Computed values

[RS-DDH] AgSbF4 [P4/mmm]: computed smallest direct gap = 4.892 eV, median energy of the optical transitions = 10.78 eV